DFT results

AcTc2O8I [P-3m1, trigonal] by r2SCAN → formation energy -1.93 eV/atom
Cs2K3NiAs2 [P6_3/mmc, hexagonal] by r2SCAN+rVV10 → formation energy -0.40 eV/atom
Mg14NiBi [P-6m2, hexagonal] by r2SCAN → formation energy 0.01 eV/atom
Sc5Nb [Cmmm, orthorhombic] by r2SCAN → formation energy 0.12 eV/atom
BiIrS [P2_1/c, monoclinic] by r2SCAN → formation energy -0.31 eV/atom
C32H28CaO14PbS4 [C2/m, monoclinic] by r2SCAN+rVV10 → formation energy -0.42 eV/atom
Y2HfZrAs4 [P2/m, monoclinic] by r2SCAN → formation energy -1.51 eV/atom
EuSnTeO6 [P312, trigonal] by r2SCAN → formation energy -1.94 eV/atom